Computed values

When FeLu2Mn3 (space group R-3m, rhombohedral) is calculated with DFT-r2SCAN, the net magnetic moment is 1.9 μB per atom.
We ran DFT-r2SCAN on Hf3O8Ti (space group C2/m, monoclinic) (-0.8% biaxial strain in the (001) plane) and found that its longest distance from O to its first shell of neighbours is 2.093 Å and its strain normal to the (001) plane is 0.969 %.
When CuGe3NiO8 (space group Cm, monoclinic) (-2.25% biaxial strain in the (100) plane, other dimensions held) is calculated with DFT-HSE06, the lowest optical phonon at the zone centre (negative if imaginary) is 167.1 cm⁻¹.
When BaBiO6V (space group P312, trigonal) is calculated with MS-PBEl, the volume is 16 Å³ per atom.
When GePb3S4 (space group R-3m, rhombohedral) is calculated with DFT-HSE06, the computed smallest direct gap is 0.658 eV.
We ran DFT-r2SCAN on AgCoP (space group P4/nmm, tetragonal) and found that its density is 7.842 g/cm³, its mean distance to the nearest neighbour is 2.322 Å, its lattice constant a is 3.772 Å, its lattice constant c is 5.886 Å and its mean distance from the Ag site to its first shell of neighbours is 2.525 Å.
We ran DFT-r2SCAN on CuO (space group F-43m) (-2.4% uniaxial strain along [110]) and found that its lowest optical phonon at the zone centre (negative if imaginary) is 319.4 cm⁻¹.
We ran DFT-r2SCAN on Ca2As (space group I4/mmm) and found that its lattice constant a is 4.553 Å, its lattice constant c is 15.79 Å, its density is 3.147 g/cm³, its mean distance to the nearest neighbour is 3.002 Å and its mean distance from Ca to its nearest neighbour is 3.029 Å. In the lab, it shows a = 4.63, c = 15.56 Å (tetragonal).